cubic Ba2NdIn in Fm-3m
functional: PBE
net magnetic moment: 1.11 μB per atom

trigonal MnNiP$_{2}$ in P$\bar{3}$m1
functional: PBEsol
net magnetic moment: 0.40 μB per atom

trigonal CdMn$_{2}$Te$_{3}$ in P3m1, uniaxially strained by -2% along [0001]
functional: HSE06
net magnetic moment: 0.00 μB per atom

tetragonal Fe$_{3}$Co$_{2}$Cu$_{7}$ in P$\bar{4}$m2
functional: PBEsol
net magnetic moment: 0.95 μB per atom

Cu3Au-type Ni$_{3}$Pt
functional: PBEsol
net magnetic moment: 0.60 μB per atom
experiment: saturation moment per atom = 0.415 μB (Cu3Au type, 0 K, ordered state)

tetragonal La$_{2}$FeTiO$_{6}$ in P4/mmm, pressurized to 3 GPa
functional: AM05
net magnetic moment: 0.33 μB per atom

monoclinic Mn$_{4}$Ir$_{3}$RhSi$_{4}$ in Pm, uniaxially strained by -2.4% along [010]
functional: LAK
net magnetic moment: 1.28 μB per atom

trigonal CrTiNbN$_{3}$ in P$\bar{3}$m1, P$\bar{3}$m1 ordering, 0% unlike pairs
functional: TPSS
net magnetic moment: 0.35 μB per atom

KEuHfCrO6 in F-43m
functional: PBE+U
net magnetic moment: 0.80 μB per atom

tetragonal Ni$_{7}$Au in P4/mmm, -4.5% biaxial strain parallel to (001), zero out-of-plane strain
functional: PBE
net magnetic moment: 0.48 μB per atom

cubic iron(III) fluoride in Pm$\bar{3}$m, (001) biaxial strain, ε = +0.8%
functional: PBEsol
net magnetic moment: 1.23 μB per atom

tetragonal Ba$_{2}$FeMoSe$_{6}$ in I4/m, pressurized to 4.5 GPa
functional: LDA
remark: doubtful
net magnetic moment: 0.18 μB per atom

tetragonal MnNi$_{2}$ in I4/mmm
functional: PBEsol
remark: not the ground state; doubtful
net magnetic moment: 0.26 μB per atom

monoclinic Na$_{2}$MnO$_{3}$ in C2/m
functional: r²SCAN
remark: not the ground state
net magnetic moment: 0.50 μB per atom

triclinic Li$_{6}$V$_{7}$O$_{14}$ in P$\bar{1}$
functional: r²SCAN
net magnetic moment: 0.04 μB per atom

tetragonal CaMnAsBi in I4/mmm
functional: PBE
net magnetic moment: 0.00 μB per atom